According to r²SCAN, a Ga atom (with a share of the trapped electrons; neighbours O at 1.89, 1.90 and 1.91 Å; nearest metal Zn at 2.46 Å; 2.65 Å from the defect) at interstitial H (charge -1; as a hydroxyl; nearest metals In at 2.6 Å, Zn at 2.6 Å, Ga at 2.7 Å, In at 2.7 Å and In at 2.7 Å) in am-InGaZnO4 (remark: not checked against measurements; a learned potential made the glass; metals trap two of the electrons, and in HSE06 such forms are almost never as stable as charge +1; without the cell's charged background, about 0.2 eV higher per unit of positive charge; with the core hole its sign may differ) has an initial-state ΔBE(Ga 1s) vs. the Ga mean in the defect-free film of 0.10 eV and an initial-state chemical shift of the Ga 1s XPS binding energy from the same atom's defect-free value of 0.21 eV.